Calculated properties

According to r²SCAN, PdCuBe3Al [R3m, No. 160] has a phonon-limited resistivity at 300 K along the most conductive direction (r2SCAN) of 16.01 μΩ-cm, a resistivity anisotropy ρ_max/ρ_min (r2SCAN) of 1.02, a ρph(77 K) from Ziman's formula with r2SCAN of 1.59 μΩ-cm, a phonon-limited TCR at 300 K of 0.439 % per K, a τ_Drude (300 K, r2SCAN) of 31.0 fs and a plasma energy ħω_p (r2SCAN) of 3.12 eV. According to r²SCAN, Zr3Pb [I4/mmm, No. 139] has a phonon-limited resistivity at 300 K along the most conductive direction (r2SCAN) of 51.88 μΩ-cm, a resistivity anisotropy ρ_max/ρ_min (r2SCAN) of 1.5, a ρph(77 K) from Ziman's formula with r2SCAN of 10.81 μΩ-cm, a r2SCAN phonon-limited TCR at 300 K of 0.351 % per K, a τ_Drude (300 K, r2SCAN) of 5.8 fs and a plasma energy ħω_p (r2SCAN) of 3.80 eV.